Computed values

Within r2SCAN, against HSE06's band edges, H<sub>i</sub> in quartz (SiO<sub>2</sub>) [P3<sub>1</sub>21, #152] is found to have a defect's donor level, below the conduction-band bottom of 2.72 eV, a defect's acceptor level, above the valence-band top of 5.06 eV, a defect's deepest level, from the nearer band edge of 2.72 eV and a formation energy of interstitial H⁺ at the valence-band top, from H2 gas of -2.02 eV.
Within DFT (r2SCAN), orthorhombic MoP<sub>2</sub> [Pnma, #62] is found to have a density of 5.18 g/cm³, an energy above competing phases of 171 meV/atom, a cohesive energy of 4.52 eV/atom and a states at Fermi level of 0.22 per eV per atom.
Within DFT (PBEsol), tetragonal La<sub>2</sub>Ta<sub>2</sub>O<sub>7</sub>Cl<sub>2</sub> [P4<sub>2</sub>/m, #84] is found to have a density of 6.59 g/cm³ and an energy above competing phases of 71 meV/atom.
orthorhombic CuInSe<sub>2</sub> [Pmc2<sub>1</sub>, #26] was studied in r2SCAN+rVV10, for its lowest face, where its surface energy equals 0.31 J/m² and its ionisation energy of the face equals 5.01 eV.
Ba3MgNb32O56 [P1] was studied in DFT (r2SCAN), where its net magnetic moment equals 0.00 μB per atom.
trigonal Mg<sub>6</sub>Ti<sub>2</sub>N [P-3m1, #164] was studied in DFT (r2SCAN), where its density equals 2.53 g/cm³, its energy above competing phases equals 33 meV/atom, its cohesive energy equals 3.17 eV/atom and its states at Fermi level equals 0.43 per eV per atom.
Measurements on MgCr2O4 (Fd-3m) find a density of 4.43 g/cm³ (spinel, given as specific gravity). Within r2SCAN+U, magnesiochromite (MgCr<sub>2</sub>O<sub>4</sub>) is found to have a density of 4.39 g/cm³ and an energy above competing phases of -54 meV/atom.
Within DFT (r2SCAN), BaHf12S8 [P21/m] is found to have a shear modulus of 56 GPa and a Young's modulus of 142 GPa.
MgF2 [P2/m] was studied in r2SCAN+rVV10, where its mean surface energy of the equilibrium shape equals 0.59 J/m², its share of the equilibrium shape on its main form of face equals 31 %, its flatness of the equilibrium shape equals 2.15, its elongation of the equilibrium shape equals 1, its sphericity of the equilibrium shape equals 0.83 and its formation energy of a 5 nm particle equals -3.706 eV per atom.
Within DFT (r2SCAN), Na8Al6HSi6O26F [P1] is found to have a bulk modulus of 54 GPa.
In the lab, MgAl2O4 (Fd-3m) shows a refractive index of 1.72 (mean index). Within HSEsol, of the electrons alone, at long wavelengths, calcium ferrite-type MgAl<sub>2</sub>O<sub>4</sub> is found to have a refractive index of 1.751 and a birefringence of 0.011.
Within DFT (r2SCAN), cubic Ti<sub>3</sub>AlC [Pm-3m, #221] is found to have a net magnetic moment of 0.00 μB per atom.
La3B3N [R3m] was studied in DFT (r2SCAN), where its net magnetic moment equals 0.14 μB per atom.
Ba3Ga3Ge2TaO14 [P321] was studied in hybrid DFT (HSE06), where its calculated band gap equals 5.27 eV.
Within DFT (r2SCAN), CsZr3CoP2S2 [P21/m] is found to have a net magnetic moment of 0.00 μB per atom.
triclinic LaY<sub>23</sub>UMo<sub>3</sub>O<sub>48</sub> [P1, #1] was studied in DFT (r2SCAN), where its net magnetic moment equals 0.00 μB per atom.
rhombohedral TaPt<sub>12</sub>Sn<sub>3</sub> [R-3m, #166] was studied in DFT (r2SCAN), where its volume equals 16.2 Å³ per atom.
hexagonal RbY<sub>21</sub>Ni<sub>14</sub>Si<sub>14</sub>Cl<sub>14</sub> [P-6, #174] was studied in r2SCAN+rVV10, where its shear modulus equals 16 GPa and its Young's modulus equals 39 GPa.
orthorhombic Sc<sub>5</sub>Si<sub>6</sub> [Cmmm, #65] was studied in DFT (r2SCAN), where its formation energy equals -0.76 eV per atom.
orthorhombic GdMgAlO<sub>4</sub> [Pnma, #62] was studied in DFT (r2SCAN), where its density equals 6.22 g/cm³ and its cohesive energy equals 6.20 eV/atom.
monoclinic TiSn<sub>3</sub>O<sub>8</sub> [P2/c, #13] was studied in r2SCAN+rVV10, where its formation energy equals -2.29 eV per atom.
Within hybrid DFT (HSE06), monoclinic Y<sub>5</sub>GaTe<sub>5</sub> [C2/m, #12] is found to have a calculated band gap of 0.00 eV.
Within DFT (r2SCAN), hexagonal Mn<sub>3</sub>GaC<sub>2</sub> [P6<sub>3</sub>/mmc, #194] is found to have a shear modulus of 115 GPa and a Young's modulus of 283 GPa.
rhombohedral GaS [R3m, #160] was studied in DFT (r2SCAN), where its net magnetic moment equals 0.00 μB per atom.
ThMgAsN [P4/nmm] was studied in DFT (r2SCAN), where its net magnetic moment equals 0.00 μB per atom.
Within r2SCAN+D4, Y4Th3Te12 [Cm] is found to have a net magnetic moment of 0.00 μB per atom.
Within a learned potential, on slabs that it relaxed and DFT didn't, BiAs3O6 [P21212] is found to have a mean surface energy of the equilibrium shape, from slabs that a learned potential relaxed and DFT didn't of 0.26 J/m², a share of the equilibrium shape on its main form of face, from slabs that a learned potential relaxed and DFT didn't of 52 %, a flatness of the equilibrium shape, from slabs that a learned potential relaxed and DFT didn't of 1.21, an elongation of the equilibrium shape, from slabs that a learned potential relaxed and DFT didn't of 2.2 and a sphericity of the equilibrium shape, from slabs that a learned potential relaxed and DFT didn't of 0.81.
Within DFT (r2SCAN), orthorhombic CuTiVS<sub>4</sub> [Pmma, #51] (remark: the magnetic order is undecided) is found to have a largest atomic moment of 1.65 μB, a magnetisation of 0.19 T and a lead of parallel spins over the best other order of 3 meV per magnetic atom.
rhombohedral La<sub>6</sub>IrO<sub>12</sub> [R-3, #148] was studied in DFT (r2SCAN), where its largest atomic moment equals 1.22 μB, its magnetisation equals 0.00 T and its lead of parallel spins over the best other order equals -1 meV per magnetic atom.
Ga3AsTe3 [R3m] was studied in hybrid DFT (HSE06), where its calculated band gap equals 1.45 eV.
Within the study of doping limits (r2SCAN, against HSE06's band edges), CdGaAlSnAs4 [I-4] is found to have a p-type doping limit above the valence-band top of 0.31 eV and a n-type doping limit below the conduction-band bottom of -0.32 eV.
orthorhombic LuY<sub>2</sub>BiO<sub>7</sub> [Cmcm, #63] was studied in DFT (r2SCAN), where its volume equals 13.7 Å³ per atom.